{"compound": "gas-phase dissociative ionization e⁻ + Si(nPr)F3 → SiF3⁺ + nPr + 2 e⁻", "method": "B2GP-PLYP-D3(BJ)//ωB97X-D3(BJ)", "remark": "not checked against measurements", "thermochemical threshold energy at 0 K [eV]": 13.23}
{"compound": "gas-phase reaction SiClI3 → SiClI + I2", "method": "transition-state theory on ωB97M(2)//ωB97M-V with Lindemann falloff", "remark": "the same calculation in ωB97M-V missed its lab check on main-group rates", "log10 of the rate constant in s⁻¹ (300 °C, in 100 Pa of N2)": -15.4}
{"compound": "amorphous gallium zinc oxide (Ga:Zn = 2:1 in atomic ratio) with interstitial oxygen", "system": "defect of charge -1, oxygen–zinc bonds 1.94, 1.96 and 2.10 Å long", "method": "r2SCAN", "remark": "a learned potential made the glass", "Bader charge of that O [e]": -0.96}
{"compound": "CaSi2Zn2", "space_group": "I4/mmm", "system": "r2SCAN-relaxed structure", "method": "PBEsol + Boltzmann transport with a constant mean free path", "remark": "the same calculation in r2SCAN missed its lab check; a component's sign depends on the scattering that is assumed", "ordinary weak-field Hall coefficient at 295 K (negative if electron-like) (field along a) [×10⁻¹⁰ m³/C]": 1.81, "ordinary weak-field Hall coefficient at 295 K (negative if electron-like) (field along c) [×10⁻¹⁰ m³/C]": -2.69, "ordinary weak-field Hall coefficient at 295 K (negative if electron-like) (averaged over directions) [×10⁻¹⁰ m³/C]": 0.314}
{"compound": "hydroxylated m-ZrO2(-111) surface (4.5 bridging OH/nm²)", "system": "reaction [C4H8O]H* + Hf(NMe2)4 → [C4H8O]Hf(NMe2)3* + HNMe2 (Hf(NMe2)4 = tetrakis(dimethylamido)hafnium) at a full inhibitor layer of butanal (bound by butanal + H* → C4H9O*; 3.0 per nm²), less one molecule per cell,, 1.33 nm² of surface per supercell", "method": "optB88-vdW//r²SCAN+rVV10", "remark": "not checked against measurements", "reaction energy (from the separated reactants to the adsorbed products) [eV]": -1.70}
{"compound": "amorphous Al2O3 surface with an OH density of 7.2 nm⁻²", "system": "reaction [C2H5O]* + Ru(tmm)(CO)3 → [C2H5O]Ru(tmm)(CO)2* + CO (Ru(tmm)(CO)3 = tricarbonyl(trimethylenemethane)ruthenium) at a full inhibitor layer of ethanol (bound by EtOH + OH* → C2H5O* + H2O; 5.4 per nm²), less one molecule per cell,, 1.11 nm² of surface per supercell", "method": "ωB97M-V//r²SCAN+rVV10", "remark": "not checked against measurements; a spectator ligand has slipped on or left its metal; from a constrained structure, not a true saddle; one patch of a glass that a learned potential made; the slab has a lower form; the true top may be higher", "transition-state energy (relative to the separated reactants) [eV]": 1.45, "activation barrier (from the adsorbed state) [eV]": 2.23}
{"compound": "BH3 on the (110) surface of molybdenum precovered with 10.7 oxygen atoms per nm²", "system": "slab area 1.12 × 10⁻¹⁴ cm² per cell", "method": "rev-vdW-DF2", "remark": "the layer has a lower arrangement that the search missed", "net Bader charge on the adsorbate [e]": -0.52, "work function change on adsorption [eV]": 0.06, "highest harmonic wavenumber of the adsorbate [cm-1]": 2413}
{"compound": "amorphous In-Ga-Zn oxide (In:Ga:Zn = 4:1:1)", "system": "O atom (bonded to 4 In; to 3 In without the defect; 2.47 Å from the defect) at an O vacancy holding two H (charge 0; as two H on metals; the missing O was bonded to 4 In; nearest metals In at 2.2 Å, In at 2.2 Å, In at 2.2 Å, In at 2.3 Å and In at 3.7 Å)", "method": "r2SCAN", "remark": "such values missed their lab check; a learned potential made the glass; includes a lasting rearrangement of the glass", "quadrupole coupling C_Q of ¹⁷O [MHz]": 2.67, "field-gradient asymmetry η": 0.56}
{"compound": "H-MoSTe/MoSe2 van der Waals bilayer (AbA CaC, upper layer ordered S-Mo-Te from the interface)", "system": "site order bottom to top, uppercase = anion, coherently strained layers", "method": "optB86b-vdW", "remark": "not checked against measurements", "theoretical band gap [eV]": 0.4}
{"compound": "diamond-cubic Ge", "space_group": "Fd-3m", "system": "O on Ge's site, net spin 1 μB at charge -1 and 0 μB at charge -2", "method": "DD-r²SCAN", "remark": "it has rearranged away from the named sites; such values missed their lab check", "vertical photoionization energy (electron release from charge -2) [eV]": 0.27, "vertical emission energy if radiative (hole capture at charge -2) [eV]": 0.43, "vertical photoionization energy (hole release from charge -1) [eV]": 0.67}
{"compound": "solution-phase reaction H3PO4 + Ge(OH)3(OGeF2(OH)) = P(O)(OH)2(OGeF2(OH)) + Ge(OH)4 (forward direction, solvent: water)", "system": "solutes in molecular (undissociated) form, 1 M in pure water, implicit solvation only", "method": "LC-ωPBE-D3(BJ)/SMD//B3LYP-D4", "remark": "checked against only a few measurements", "Gibbs energy of reaction at 25 °C [kJ/mol]": 13.2}
{"compound": "reaction CuCl(NH3)(g) + e⁻ → Cu(NH3)(g) + Cl⁻(g)", "method": "PBE0-D3(BJ)//ωB97X-D3(BJ)", "remark": "not checked against measurements", "thermochemical threshold energy at 0 K [eV]": 1.36}
{"compound": "hydrolytic Si–Si scission of SiH2(OH)-Si(GeH3)3, a cluster model for SiGe, in water", "system": "direct pathway with no adduct intermediate, in pure water, 3 extra water molecules treated explicitly", "method": "PBE0-D3(BJ)/SMD//B3LYP-D4", "remark": "this method missed its lab check", "Gibbs energy of the reactant complex relative to the separated reactants (25 °C) [kJ/mol]": 11.7, "Gibbs energy of the first transition state relative to the separated reactants (Si-O forms, Si-Si breaks and 2 H transfers, 25 °C) [kJ/mol]": 83.0, "Gibbs energy of the intermediate relative to the separated reactants (with the bond broken and a new group on the center, 25 °C) [kJ/mol]": 58.4, "Gibbs energy of the product complex relative to the separated reactants (25 °C) [kJ/mol]": -54.2}
{"compound": "monoclinic HfO2", "space_group": "P21/c", "system": "F_O, charge -1, at a 3-fold site of O, C1 symmetry, atom: the defect's F, with 3 Hf and 2 O as neighbours", "method": "r2SCAN", "on-site force constant (stiffest axis, with all other atoms held) [eV/Å²]": 13.7, "on-site force constant (middle axis, with all other atoms held) [eV/Å²]": 8.56, "on-site force constant (softest axis, with all other atoms held) [eV/Å²]": 3.29}
{"compound": "O_i point defect near the interface of a-HfO2 on a-InGaZn4O7", "system": "3.1 Å into the amorphous InGaZn4O7 from interface 1, bonded to 1 Ga + 1 In + 2 Zn at charge 0, bonded to 1 Ga + 1 In + 2 Zn at charge -2", "method": "HISS", "remark": "one site in one model; shallow levels aren't counted; includes a wider rearrangement of the stack", "stable charge with the Fermi level at the VBM of amorphous InGaZn4O7 [e]": 0.00, "stable charge with the Fermi level at the CBM of amorphous InGaZn4O7 [e]": -2}
{"compound": "HNEt2 adsorbed on amorphous SiO2 with 4.1 OH per nm²", "system": "coverage 0.69 × 10¹⁴ cm⁻², molecular state", "method": "RPBE-D3//r²SCAN+rVV10", "remark": "the same calculation in r2SCAN+rVV10 missed its lab check; one small patch, and a learned potential made the glass; the surface is metastable, as it has a lower form; at best metastable, as a reacted form is lower in r2SCAN+rVV10", "adsorption energy (negative if bound) [eV]": -1.09}
{"compound": "the reaction cyclo[CH(SiCl2)CHCHCHCH]* → cyclo[CH(SiCl)CHCHCHCH]* + Cl* on Sc/Si-terminated ScSi(010) (axes c < a < b)", "method": "optB88-vdW//rev-vdW-DF2", "remark": "not checked against measurements; the program warned about an electronic state", "reaction energy (each species adsorbed separately) [eV]": 0.22}
{"compound": "GaN", "system": "N_Ga, Cs-symmetric defect, net charge +2", "method": "RPBE at r²SCAN's lattice", "bond length N-N (the shortest at the defect) [Å]": 1.401}
{"compound": "intermediate of the gas-phase silylation Ir(EtCp)(cod) + SiH4 → Ir(SiH3)(cod) + EtCpH", "system": "singlet, whose only reacting bonds are the old Ir-C and the new Ir-Si; EtCpH: 1-ethylcyclopentadiene, cod: 1,5-cyclooctadiene", "method": "r²SCAN-D4//ωB97X-D3(BJ)", "remark": "not checked against measurements", "enthalpy at 298 K relative to the separated reactants [kJ/mol]": 22.4}
{"compound": "free-standing (01-11) film of 6 cation layers cut from hexagonal (P-3m1) La2O3", "system": "3.9 x 3.9 x 6.1 Å reference cell for hkl, uncovered surfaces", "method": "one-shot HSE06 on r²SCAN+rVV10 orbitals and geometries", "remark": "not checked against measurements; the k-mesh can miss a band edge", "ionisation energy (mean of both faces) [eV]": 5.77, "electron affinity (mean of both faces) [eV]": 1.01, "theoretical band gap (counting any surface states) [eV]": 4.8}
{"compound": "amorphous In-Ga-Zn-O (In:Ga:Zn = 5:1:6)", "system": "O atom (bonded to 2 In, 1 Ga and 1 Zn at 1.94 to 2.22 Å), quenched sample no. 2, free of defects", "method": "LAK on r²SCAN geometries", "remark": "such values missed their lab check; a learned potential made the glass", "quadrupole coupling C_Q of ¹⁷O [MHz]": -1.31}
{"compound": "a Ga dangling bond (backed by three N) near the interface of Al2SiO5 on GaN(0001)", "system": "0.9 Å into the GaN from interface 1, the Ga face, (0001), of GaN against Al2SiO5, total charge 0, reaction: Ga• + HF → Ga-F + H", "method": "LC-ωPBE", "remark": "one path at one site in one model; not checked against measurements", "energy of the initial state relative to the neutral dangling bond alone and HF in the gas [eV]": 1.17, "energy of the transition state relative to the neutral dangling bond alone and HF in the gas [eV]": 1.30, "energy of the final state relative to the neutral dangling bond alone and HF in the gas [eV]": 0.70, "reaction energy from separated reactants to separated products [eV]": 0.39}
{"compound": "wurtzite Ga0.67Sc0.33N(0001) capacitor with Ti(0001) electrodes under short-circuit boundary conditions", "system": "t = 8 cation layers, cation-ordered alloy (minority species in zigzag chains), Ti (hcp) strained to lattice-match the film, monodomain state", "method": "PBEsol on r²SCAN+rVV10 geometries", "remark": "not checked against measurements; an electrode reconstructed; an interface reacted", "out-of-plane electric field in the film (negative if it opposes the polarization) [MV/cm]": 2.9}
{"compound": "clean W(110) surface", "system": "reaction [C4H3N]H* + MoCl5 → [C4H3N]MoCl4* + HCl at a full inhibitor layer of pyrrole (bound by pyrrole → C4H4N* + ½ H2; 4.7 per nm²), in-plane cell area 1.48 nm², pressure of the gas 10 Pa", "method": "transition-state theory on rev-vdW-DF2//r²SCAN+rVV10", "remark": "not checked against measurements; each molecule is taken to wait as the bound ion; from a constrained structure, not a true saddle; the adsorbed precursor is ionized, so this holds only at about one per cell; the separated products may be too high; with estimated vibrations", "log10 of the net rate per site in s⁻¹, ignoring competing reactions (250 °C)": -1.5, "log10 of the net rate per site in s⁻¹, ignoring competing reactions (400 °C)": 1.2, "log10 of the net rate per site in s⁻¹, ignoring competing reactions (550 °C)": 1.2}
{"compound": "unsupported 8-cation-layer (101) slab cleaved from ferroelectric o-Hf0.5Zr0.5O2 (Pca21)", "system": "c as the polar axis, Hf layers alternating with Zr layers, 37 Å² surface cell with 3 H2O added to each side and 1 H⁺ removed from the positive side and placed on the negative side", "method": "r²SCAN+rVV10", "remark": "not checked against measurements", "mean bond length of O bound to 3 cations (at the polarization's negative face) [Å]": 2.12, "mean Bader charge of O bound to 3 cations (at the polarization's negative face) [e]": -1.32, "mean bond length of OH bound to 1 cation (at the polarization's negative face) [Å]": 2.11, "mean Bader charge of OH bound to 1 cation (at the polarization's negative face) [e]": -0.70, "mean bond length of OH bound to 2 cations (at the polarization's negative face) [Å]": 2.19, "mean Bader charge of OH bound to 2 cations (at the polarization's negative face) [e]": -0.70}
{"compound": "low-density amorphous InGaZnO4 (5.53 g/cm³)", "system": "H atom (of a hydroxyl; nearest O at 0.986 and 1.96 Å; its O has Ga at 1.94 Å (which has 4 O), Zn at 2.08 Å (4 O), Zn at 2.11 Å (4 O)) at interstitial H (charge +1; as a hydroxyl; nearest metals Zn at 2.5 Å, Ga at 2.5 Å, Zn at 2.5 Å, Ga at 2.7 Å and Zn at 3.0 Å)", "method": "r2SCAN", "remark": "such values missed their lab check, which had only other elements; a learned potential made the glass", "quadrupole coupling C_Q of ²H [MHz]": 0.234, "field-gradient asymmetry η": 0.01}
{"compound": "the aqueous cleavage of the Ge-H bond of GeH2(SiH3)-H (a cluster model of SiGe) by F⁻", "system": "3 further explicit waters, etchant at 1 mol/L, direct path with no adduct", "method": "ωB97M-V/SMD//B3LYP-D4", "remark": "this method missed its lab check; ωB97M-V's barriers for Ge and SiGe are far above those from measured etch rates", "gas-phase electronic part of the Gibbs energy barrier at 25 °C [kJ/mol]": 76.7, "continuum solvation part of the Gibbs energy barrier at 25 °C [kJ/mol]": 44.3, "zero-point part of the Gibbs energy barrier at 25 °C [kJ/mol]": 2.9, "thermal enthalpy part of the Gibbs energy barrier at 25 °C [kJ/mol]": -2.7, "entropic (-TΔS) part of the Gibbs energy barrier at 25 °C [kJ/mol]": 57.2}
{"compound": "perovskite SrTiO3 with 1 Ti vacancy and 2 O vacancies in 4 formula units", "system": "lowest arrangement found, stress-free, space group P1, pseudocubic axes a ≤ b ≤ c, single domain at 0 K and fixed strain", "method": "PBEsol", "remark": "the same calculation in r2SCAN+rVV10 missed its lab check; functionals disagree on whether it's polar; seems to include a switch that may be irreversible; the cell is polar, so this may be a frozen ferroelectric's response; omits the quantum motion that keeps real SrTiO3 non-polar", "permittivity between fields of ±1 MV/cm (along c)": 119, "polarization induced by 1 MV/cm (along c, in the stiffer sense) [μC/cm²]": 4.12, "energy density stored at 1 MV/cm (along c, in the stiffer sense) [J/cm³]": 1.83, "polarization induced by 1 MV/cm (along c, in the softer sense) [μC/cm²]": 16.75, "energy density stored at 1 MV/cm (along c, in the softer sense) [J/cm³]": 1.88}
{"compound": "gaseous Zn(OiPr)2⁻", "system": "doublet, anion of: diisopropoxozinc", "method": "ωB97X-D3(BJ)", "zero-point energy [eV]": 5.286}
{"compound": "Mo5/Ti(0001)", "system": "most stable cluster geometry obtained, surface reaction not included", "method": "r²SCAN+rVV10", "remark": "this method missed its lab check; rests on an intact structure that is metastable against reacting with the surface; the slab's magnetism may be an artefact", "energy to detach one atom as an isolated adatom [eV]": 0.90, "energy to split into adsorbed clusters of 3 and 2 atoms [eV]": 1.17}
{"compound": "3-layer stack of H-MoTe2 in AbA BcB AbA stacking", "system": "anions in capital letters, lowest plane first, field D/ε0 applied along the stacking axis, positive bottom to top, atoms not allowed to move, steps give the vacuum over the slab relative to that under it, omitting the drop the field alone would produce", "method": "LDA", "remark": "not checked against measurements", "electrostatic potential step at -2 V/nm [mV]": -3795.5, "electrostatic potential step at -1 V/nm [mV]": -1898.9, "electrostatic potential step at -0.4 V/nm [mV]": -759.7, "electrostatic potential step at 0 V/nm [mV]": 0.0, "electrostatic potential step at 0.4 V/nm [mV]": 759.7, "electrostatic potential step at 1 V/nm [mV]": 1898.9}
{"compound": "C", "space_group": "Fd-3m", "system": "substitutional B on the C site at the 90° Shockley partial dislocation, Burgers vector 1/6⟨112⟩, line along ⟨110⟩, glide plane (111), core structure: glide set, with the double-period reconstruction, one defect per 10.1 Å of line", "method": "r2SCAN", "distance from B to its nearest atom (in the bulk, charge -1) [Å]": 1.58, "Löwdin charge of B (in the bulk, charge -1) [e]": -0.03}